DFT results

We ran r2SCAN with a full core hole on an O atom (neighbours Ga at 1.88 Å (which has 4 O), In at 2.10 Å (6 O), Zn at 2.22 Å (5 O), In at 2.36 Å (5 O); 2.82 Å from the defect) at an O vacancy (charge +2; the missing O was bonded to 1 In, 1 Ga and 2 Zn; nearest metals In at 2.3 Å, Zn at 2.4 Å, Zn at 2.5 Å, Ga at 2.8 Å and Zn at 3.4 Å) in amorphous InGaZnO4 of low density (5.24 g/cm³) (remark: such values missed their lab check; a learned potential made the glass) and found that its shift of the onset of the O K-edge absorption (relative to the same atom without the defect) is -0.62 eV and its shift of the centroid of the O K-edge absorption (relative to the same atom without the defect) is -0.32 eV.
We ran LAK ΔSCF on r2SCAN geometries on an O atom (neighbours Ga at 1.88 Å (which has 4 O), Ga at 1.92 Å (3 O), Ga at 2.01 Å (5 O); 2.69 Å from the defect) at an O vacancy holding one H (charge -1; as H on metal; the missing O was bonded to 2 In and 1 Ga; nearest metals In at 1.9 Å, In at 1.9 Å, Ga at 1.9 Å, In at 3.3 Å and Ga at 3.5 Å) in amorphous In-Ga oxide (In:Ga = 1:2) (remark: not checked against measurements; a learned potential made the glass; metals trap two of the electrons, and in HSE06 such forms are almost never as stable as charge +1; without the cell's charged background, about 0.2 eV higher per unit of positive charge) and found that its core-level O 1s binding-energy shift (relative to its element's mean in the defect-free film) is 0.26 eV.